We ran PET-OMat-S (machine-learned potential) on θ-CuGa2 (space group P4/mmm, tetragonal) (biaxially strained by +3% in the (001) plane) and found that its strain energy per atom is 8.770 meV atom⁻¹ and its mean in-plane stress (negative in compression) is 2.696 GPa.